Calculated properties

Cr1 Li1 O6 Te2 (No. 143) was studied in r2SCANh, where its calculated band gap equals 3.96 eV.
Within r²SCAN, Cu10 Mn3 S8 (No. 9) (remark: the magnetic order is undecided) is found to have a net spin moment of 0.00 μB per atom.
Within HSE06, α-tin selenide is found to have a calculated smallest direct band-gap energy Eg,dir of 1.43 eV, a crystal density of 5.89 g cm⁻³ and a decomposition energy (negative if stable) of -101 meV per atom. Experimentally, it has a smallest direct gap of 1.3 eV (bulk) and a density of 6.18 g/cm³ (theoretical (fully dense) density).
molybdenum disilicide(001) (No. 70) was studied in r²SCAN, where its surface energy γ equals 1.91 J/m2.
ScIn3S6 (R3) was studied in r²SCAN, where its net spin moment equals 0.00 μB per atom.
Within r²SCAN, N1 Te2 Zr2 (No. 164) is found to have an intermediate-to-maximum principal plasma frequency ratio of 1, a total solar absorptance of a smooth, flat surface of 50 %, a light transmittance τv of a layer of thickness 10 nm under daylight illumination of 42 %, a localized surface plasmon resonance quality factor −ε1/ε2 at 633 nm of 0.00, a reflectivity at 633 nm of 47 % and a polarization-dependent reflectance difference (633 nm) of 17 points.
Mg2(NO3)(OH)3 (P21) was studied in HSE06, where its calculated band gap equals 5.26 eV.
Within G0W0 from r2SCAN, Sc5CN4 (I4/m) is found to have a hot-electron lifetime at 2 eV (G0W0) of 9.9 fs, a hot-electron inelastic mean free path at 2 eV calculated with G0W0 of 7.8 nm, a hot-electron inelastic mean free path at 5 eV calculated with G0W0 of 1.5 nm, an inelastic lifetime τ of 2 eV holes in the G0W0 approximation of 3.8 fs and a hole IMFP at 2 eV (G0W0) of 0.7 nm.
Gd2HfO5 (Cmcm) was studied in r²SCAN, where its B0 equals 148 GPa.
Within r2SCAN+rVV10, Be1 Br4 Pb1 (No. 141) is found to have a formation energy per atom of -1.05 eV atom⁻¹.
Within the bands' velocities (r2SCAN, with PBEsol's spin-orbit correction), Li2 Pd1 Pt1 (No. 187) (spin-orbit: if heavy) is found to have a r²SCAN intraband plasma frequency with spin-orbit coupling correction, if any of 6.27 eV.
Co1 Cu1 Hf1 Ti1 (No. 216) was studied in r²SCAN, where its crystal density equals 9.56 g cm⁻³, its decomposition energy (negative if stable) equals 74 meV per atom, its cohesive energy equals 5.15 eV atom⁻¹ and its Fermi-level density of states equals 0.44 per eV per atom.
As1 Sr2 (No. 166) was studied in optB86b-vdW, where its formation energy per atom equals -0.89 eV atom⁻¹.
K2BaHgSb2 (Pmc21) was studied in HSE06 with spin-orbit coupling, where its HSE06 band gap including spin-orbit coupling equals 0.19 eV, its VBM spin splitting (HSE06) equals 19 meV, its αR (VBM, HSE06) equals 1.04 eV Å, its HSE06 share of the spin texture along one axis near the VBM equals 100 %, its overall single-axis fraction of the VBM spin texture (HSE06) equals 99 % and its HSE06 spin splitting at the conduction band minimum equals 19 meV.
Al1 Ni1 O2 (No. 12) was studied in r²SCAN, where its net spin moment equals 0.00 μB per atom.
Be2 Ge3 O8 (No. 12) was studied in r²SCAN, where its κL along a at 300 K (BTE, r2SCAN) equals 21.48 W/m-K, its component of the lattice thermal conductivity tensor along b at 300 K (DFT-r2SCAN, BTE) equals 53.90 W/m-K, its lattice thermal conductivity along [001] at 300 K obtained by solving the BTE with r2SCAN force constants equals 34.56 W/m-K, its thermal-conductivity-weighted median phonon mean free path at 300 K from r2SCAN BTE calculations equals 107.0 nm, its average LTC at 300 K excluding isotope scattering, from r2SCAN Boltzmann transport calculations equals 38.27 W/m-K and its relative weight of four-phonon processes in the scattering of heat-conducting phonons at 300 K (r2SCAN Boltzmann transport) equals 2.0 %.
B1 Be2 Sc1 (No. 63) (spin-orbit: if heavy) was studied in linear response in r2SCAN, where its total EPC strength equals 0.54.
Within r²SCAN, Ti2AlC MAX phase (No. 194) is found to have a r2SCAN square-wire resistivity ρ (w = 8 nm, T = 300 K, any SOC correction included) of 16.9 μΩ-cm, a Drude relaxation time at 300 K (r2SCAN, with any spin-orbit correction) of 27.8 fs, a Ziman resistivity ρe-ph at T = 77 K (r²SCAN plus SOC correction, if any) of 0.66 μΩ-cm, a r²SCAN intraband plasma frequency with spin-orbit coupling correction, if any of 3.95 eV, a (1/ρ)(dρ/dT) of the phonon-limited resistivity at 300 K in r2SCAN with any SOC correction of 0.449 % per K and a ratio of worst-direction to best-direction resistivity in r2SCAN, after any SOC correction of 3.92.
Within r²SCAN, Ir1 Sb3 Th1(111) (No. 57) is found to have a surface energy γ of 0.89 J/m2.
Within phonons alone in r2SCAN, at 300 K, ScTi4N5 (I4/mmm) is found to have an electron λ_mfp (300 K, r2SCAN) of 3.6 nm.
Within r²SCAN, Al2 Ba1 Ge2 Sr2 (No. 71) is found to have a phonon-limited electrical resistivity at 300 K in the lowest-resistivity direction of 38.45 μΩ-cm, a resistivity anisotropy ρ_max/ρ_min of 20.33, a r2SCAN electron-phonon resistivity at 77 K in the Ziman approximation of 11.69 μΩ-cm, a temperature coefficient of the phonon-limited resistivity at 300 K in r2SCAN of 0.361 % per K, a Drude relaxation time at 300 K (r2SCAN) of 13.4 fs and a ħω_p (r²SCAN) of 2.26 eV.
Within r2SCAN, static, by perturbation theory, ordered Ga2Te1.75Se1.25 (No. 1) is found to have a largest zero-frequency second-harmonic coefficient d for co-polarized fields of 260.04 pm/V and a powder average of the second-order non-linear coefficient d at zero frequency of 134.83 pm/V.
Be1 O2 Zn1 (No. 122) (temperature: 300) was studied in r²SCAN, where its lattice thermal conductivity along [001] at 300 K obtained by solving the BTE with r2SCAN force constants equals 23.44 W/m-K.
Within r2SCAN+rVV10, Cs1 K2 P1(21-30) (No. 186) is found to have a surface energy γ of 0.32 J/m2.